decomposition of adsorbed SiF₂I to adsorbed SiF₂ and adsorbed I on silicon-terminated HfSi(210) (indexed with b < c < a) by rev-vdW-DF2 (remark: this method missed its lab check) -> transition-state energy relative to the adsorbed reactant 0.08 eV
the reaction SiH2Cl2* → SiH2Cl* + Cl* on Si-terminated CoSi2(111) precovered with 1.8 PF3 per nm², 1.12 nm² cell by RPBE//rev-vdW-DF2 (remark: the reactant is unbound in this method, so this means little) -> transition-state energy relative to the adsorbed reactant 0.94 eV
reaction HCOOH* → HCO* + OH* on Ir(111) precovered with 1.9 (MeCp) per nm², 1.61 nm² surface supercell by r²SCAN+rVV10//rev-vdW-DF2 (remark: the same calculation in rev-vdW-DF2 missed its lab check on clean surfaces' barriers) -> transition-state energy relative to the adsorbed reactant 0.22 eV, reverse activation energy relative to the separately adsorbed products 0.33 eV
Al(CH₃)₃* dissociation to Al(CH₃)₂* and CH₃* on the Al-terminated RuAl(100) surface at a precoverage of 5.6 Cl nm⁻², 1.07 nm² surface supercell by optB88-vdW//rev-vdW-DF2 (remark: the same calculation in rev-vdW-DF2 missed its lab check on clean surfaces' barriers; the search may have missed a lower arrangement of the layer) -> transition-state energy relative to the adsorbed reactant 0.52 eV, reverse activation energy relative to the separately adsorbed products 0.73 eV, Ea,app (from the gas-phase reactant) -1.23 eV, change in transition-state energy from the clean surface, with both energies relative to the gas -0.66 eV
the reaction Mo(CH2CHCH2)Cp(CO)2* → MoCp(CO)2* + CH2CHCH2* on Mo(110) precovered with 4.6 NH per nm², 1.75 nm² cell by r²SCAN+rVV10//rev-vdW-DF2 (remark: the same calculation in rev-vdW-DF2 missed its lab check on clean surfaces' barriers; the barrier may be too high, as the path starts above the reactants' lowest state; the saddle has no imaginary mode on a rigid slab) -> transition-state energy relative to the adsorbed reactant 0.54 eV, Ea,app (from the gas-phase reactant) -4.71 eV
CH₃C(CH₂)OH(ads) → CH₃C(CH)OH(ads) + H(ads) on Al/Cu-terminated η2-CuAl(001) in the b < c < a axis setting by RPBE//rev-vdW-DF2 -> transition-state energy relative to the adsorbed reactant 1.40 eV, Ea,app (from the gas-phase reactant) 0.64 eV
the reaction Al(C2H5)(acac)* → Al(acac)* + C2H5* on Al/Cu-terminated θ-CuAl2(101), acac: acetylacetonate by rev-vdW-DF2 (remark: this method missed its lab check) -> transition-state energy relative to the adsorbed reactant 0.91 eV
SiH₄* ⟶ SiH₃* + H* on a 17.7 nm⁻² Pt-precovered, Si-terminated PtSi(011) surface (b < a < c), 1.58 nm² surface supercell by optB88-vdW//rev-vdW-DF2 (remark: the same calculation in rev-vdW-DF2 missed its lab check on clean surfaces' barriers; an adsorbed state may be short-lived; it may split as it lands; the saddle has no imaginary mode on a rigid slab) -> transition-state energy relative to the adsorbed reactant 0.11 eV
reaction Al(CH3CH(CH2)CH3)(MeCp)* → Al(MeCp)* + CH3CH(CH2)CH3* on Al-terminated D023-ZrAl3(110) by r²SCAN+rVV10//rev-vdW-DF2 (remark: the same calculation in rev-vdW-DF2 missed its lab check; the saddle has no imaginary mode on a rigid slab) -> transition-state energy relative to the adsorbed reactant 0.13 eV
the reaction Ni(PF3)* → Ni* + PF3* on Al-terminated NiAl(100) by r²SCAN+rVV10//rev-vdW-DF2 (remark: the same calculation in rev-vdW-DF2 missed its lab check; only an estimate, as no saddle converged) -> transition-state energy relative to the adsorbed reactant 1.34 eV
the reaction NiCp(NO)* → Ni(Cp)* + NO* on Ni/Si-terminated NiSi(111) precovered with 1.9 (Cp) per nm², 1.54 nm² cell by r²SCAN+rVV10//rev-vdW-DF2 (remark: the same calculation in rev-vdW-DF2 missed its lab check on clean surfaces' barriers) -> transition-state energy relative to the adsorbed reactant 0.30 eV, Ea,app (from the gas-phase reactant) -2.70 eV
the reaction Ru(cymene)(tmm)* → Ru(tmm)* + cymene* on Ru(0001) precovered with 7.5 O per nm², 1.59 nm² cell, cymene: p-cymene, tmm: trimethylenemethane by optB88-vdW//rev-vdW-DF2 (remark: the same calculation in rev-vdW-DF2 missed its lab check on clean surfaces' barriers; the path may rise further; only an estimate, as no saddle converged) -> transition-state energy relative to the adsorbed reactant 1.63 eV
Rh(CH₂CHCHCH₂)* → Rh(CH₂CHCHCH)* + H* on Rh(100) by r²SCAN+rVV10//rev-vdW-DF2 (remark: the same calculation in rev-vdW-DF2 missed its lab check) -> transition-state energy relative to the adsorbed reactant 0.42 eV
the reaction Hf(CH3)2Cp2* → Hf(CH3)Cp2* + CH3* on Hf/N-terminated HfN(100) by optB88-vdW//rev-vdW-DF2 (remark: the same calculation in rev-vdW-DF2 missed its lab check; an adsorbed state has a lower form, perhaps behind a barrier) -> transition-state energy relative to the adsorbed reactant 0.66 eV
CH₃CH₂CH(ads) → CH₃CH₂C(ads) + H(ads) on Si-terminated Mo₅Si₃(110) by r²SCAN+rVV10//rev-vdW-DF2 (remark: the same calculation in rev-vdW-DF2 missed its lab check) -> transition-state energy relative to the adsorbed reactant 0.55 eV
Si₂Cl₆(ads) → SiCl₂SiCl₃(ads) + Cl(ads) on Mo₃Si(110) (Si termination, Br precoverage 5.9 nm⁻²), 1.35 nm² surface supercell by optB88-vdW//rev-vdW-DF2 (remark: the same calculation in rev-vdW-DF2 missed its lab check on clean surfaces' barriers; DFT didn't follow the whole path) -> transition-state energy relative to the adsorbed reactant 1.23 eV, Ea,app (from the gas-phase reactant) 0.64 eV